Simulation summary

* zinc-blende beryllium polonide: r2SCAN meta-GGA vibrational Helmholtz energy A_vib at 50 K 45 meV per atom, vibrational Helmholtz energy A_vib at 100 K 40 meV per atom, vibrational Helmholtz energy A_vib at 200 K 21 meV per atom, vibrational Helmholtz energy A_vib at 298 K -6 meV per atom, vibrational Helmholtz energy A_vib at 600 K -131 meV per atom, vibrational Helmholtz energy A_vib at 1000 K -354 meV per atom
* LaGa3B4O12 (R32, #155): r2SCAN meta-GGA elastic tensor component C11 341 GPa, elastic tensor component C12 212 GPa, elastic tensor component C13 113 GPa, elastic tensor component C33 222 GPa, elastic tensor component C44 56.1 GPa, elastic tensor component C14 16.1 GPa
* cesium magnesium iodide (P6_3/mmc, #194), electron transport: HSE06 + SOC thermoelectric power at 600 K and a carrier density of 1e+18 cm⁻³ -550 μV/K, thermoelectric power at 600 K and a carrier density of 1e+19 cm⁻³ -353 μV/K, thermoelectric power at 600 K and a carrier density of 1e+20 cm⁻³ -173 μV/K, thermoelectric power at 600 K and a carrier density of 1e+21 cm⁻³ -55 μV/K
* LiInI4O12 (P-1, #2), electron transport: r2SCAN + SOC thermoelectric power at 300 K and a carrier density of 1e+18 cm⁻³ -574 μV/K, thermoelectric power at 300 K and a carrier density of 1e+19 cm⁻³ -376 μV/K, thermoelectric power at 300 K and a carrier density of 1e+20 cm⁻³ -188 μV/K, thermoelectric power at 300 K and a carrier density of 1e+21 cm⁻³ -50 μV/K
* Bi2EuCaCs2 (P-4m2, #115): r2SCAN+rVV10 vibrational Helmholtz energy A_vib at 50 K 11 meV per atom, vibrational Helmholtz energy A_vib at 100 K -1 meV per atom, vibrational Helmholtz energy A_vib at 200 K -40 meV per atom, vibrational Helmholtz energy A_vib at 298 K -91 meV per atom, vibrational Helmholtz energy A_vib at 600 K -293 meV per atom, vibrational Helmholtz energy A_vib at 1000 K -620 meV per atom
* Pr5Ru2O12 (C2/m): r2SCAN meta-GGA non-4f contribution to the total magnetic moment 0.00 μB per formula unit
* CaSr2Ba3Te6 (C2/m, #12), p-type carriers: HSE06 + SOC thermoelectric power at 900 K and a carrier density of 1e+18 cm⁻³ 614 μV/K, thermoelectric power at 900 K and a carrier density of 1e+19 cm⁻³ 416 μV/K, thermoelectric power at 900 K and a carrier density of 1e+20 cm⁻³ 226 μV/K, thermoelectric power at 900 K and a carrier density of 1e+21 cm⁻³ 76 μV/K
* Cr2Sr6Li2ON8 (P-1, #2): r2SCAN meta-GGA vibrational Helmholtz energy A_vib at 50 K 64 meV per atom, vibrational Helmholtz energy A_vib at 100 K 62 meV per atom, vibrational Helmholtz energy A_vib at 200 K 51 meV per atom, vibrational Helmholtz energy A_vib at 298 K 32 meV per atom, vibrational Helmholtz energy A_vib at 600 K -61 meV per atom, vibrational Helmholtz energy A_vib at 1000 K -241 meV per atom